Calculated properties

Task: estimate the PBEsol on HSE06 geometries result for the $\mathrm{Ga_{i}}$–$\mathrm{B_{Ga}}$ center in wurtzite gallium(III) nitride (space group No. 186) (charge 0, spin 1/2, about Cs symmetry, nucleus: B with 1 N at 1.32 Å and 2 Ga at 2.00 to 2.02 Å, part of the defect, 1.32 Å from the atom with the most spin).
Answer: isotropic ¹¹B hyperfine coupling a -9.14 MHz, axial ¹¹B hyperfine coupling b (A∥ = a + 2b) 15.1 MHz, quadrupole coupling eQVzz/h of ¹¹B 4.35 MHz and net spin on the atom (in its Voronoi cell) 0.205 electrons

Q: What does PBEsol on HSE06 geometries give for C on B's site next to C on B's site in BN (space group F-43m) (charge +1, spin 1/2, about Cs symmetry, nucleus: B with 4 N at 1.55 to 1.60 Å, 2.56 Å from the atom with the most spin, mean of 2 alike)?
A: The isotropic ¹¹B hyperfine coupling a is 4.77 MHz, the axial ¹¹B hyperfine coupling b (A∥ = a + 2b) is 1.12 MHz, the quadrupole coupling eQVzz/h of ¹¹B is 0.50 MHz and the net spin on the atom (in its Voronoi cell) is 0.010 electrons.

Q: What does DD-PBE0 on HSE06 geometries give for the $\mathrm{Va_{Al}}$–$\mathrm{B_{Al}}$ center in wurtzite aluminum nitride (space group No. 186) (charge -1, spin 1, about C1 symmetry, nucleus: B with 4 N at 1.59 to 1.66 Å, part of the defect, 1.59 Å from the atom with the most spin)?
A: The isotropic ¹¹B hyperfine coupling a is -11.7 MHz, the axial ¹¹B hyperfine coupling b (A∥ = a + 2b) is 1.34 MHz, the quadrupole coupling eQVzz/h of ¹¹B is -0.34 MHz and the net spin on the atom (in its Voronoi cell) is -0.012 electrons.

Q: What does PBEsol on HSE06 geometries give for B on C's site next to Ga on Si's site in 4H-SiC (space group P63mc) (4H polytype, charge -1, spin 1/2, on the hexagonal site of Si and the quasi-cubic site of C, about Cs symmetry, nucleus: B with 3 Si at 1.91 Å and 1 Ga at 2.12 Å, part of the defect and with the most spin)?
A: The isotropic ¹¹B hyperfine coupling a is 16.8 MHz, the axial ¹¹B hyperfine coupling b (A∥ = a + 2b) is 23.2 MHz, the quadrupole coupling eQVzz/h of ¹¹B is 2.23 MHz and the net spin on the atom (in its Voronoi cell) is 0.360 electrons.